tetragonal WFePt$_{2}$(100) surface in #139, 3.8 Å film / PBEsol / E$_{surf}$: 2.68 J/m^2
orthorhombic K$_{2}$LiGaAs$_{2}$(110) surface in #64, 14.4 Å film / GAM (remark: doubtful: it includes the strain energy of another functional's geometry) / E$_{surf}$: 0.32 J/m^2
Sc4PtCu2Al in R-3m, (11-20) surface, 6.9 Å film / r2SCAN / E$_{surf}$: 1.43 J/m^2
tetragonal LaNiAgSi$_{2}$(100) surface in #129, 6.3 Å film / LDA (remark: doubtful: it includes the strain energy of another functional's geometry) / E$_{surf}$: 1.66 J/m^2
fluorite-type PtIn$_{2}$(311) surface, 5.8 Å film / HSE06 (remark: doubtful: it includes the strain energy of another functional's geometry) / E$_{surf}$: 1.16 J/m^2
monoclinic FeNi$_{4}$Al(100) surface in #12, 7.6 Å film / HSE06 (remark: doubtful: it includes the strain energy of another functional's geometry) / E$_{surf}$: 1.91 J/m^2
orthorhombic Rb$_{2}$CdO$_{2}$(001) surface in #60, 9.4 Å film / PBEsol / E$_{surf}$: 0.38 J/m^2
hexagonal ZrNi$_{3}$Ge$_{2}$(10$\bar{1}$0) surface in #194, 6.8 Å film / MACE-MPA-0 (machine-learned potential) / E$_{surf}$: 1.66 J/m^2
orthorhombic LaBiO$_{3}$(100) surface in #62, 9.7 Å film / r2SCAN / E$_{surf}$: 0.75 J/m^2
trigonal Ta$_{3}$W$_{4}$Mo$_{2}$(10$\bar{1}$0) surface in #164, 7.8 Å film / EAM (force field) / E$_{surf}$: 2.67 J/m^2
Ta2Ni3 in P4/nmm, (100) surface, 9.4 Å film / r2SCAN / E$_{surf}$: 3.14 J/m^2
rhombohedral FeRh$_{4}$Si$_{2}$(10$\bar{1}$1) surface in #166, 6.9 Å film / PET-OMat-S (machine-learned potential) / E$_{surf}$: 1.88 J/m^2
orthorhombic RuCo$_{4}$Ni(110) surface in #38, 6.4 Å film / vdW-DF2 (remark: doubtful: it includes the strain energy of another functional's geometry) / E$_{surf}$: 1.99 J/m^2
orthorhombic NbNi$_{4}$(001) surface in #74, 12.2 Å film / MACE-MPA-0 (machine-learned potential) / E$_{surf}$: 2.10 J/m^2
tetragonal CaRhSiN(100) surface in #129, 5.8 Å film / GAM (remark: doubtful: it includes the strain energy of another functional's geometry) / E$_{surf}$: 1.25 J/m^2
orthorhombic YCoGe$_{2}$(100) surface in #63, 4.1 Å film / HSE06 (remark: doubtful: it includes the strain energy of another functional's geometry) / E$_{surf}$: 1.31 J/m^2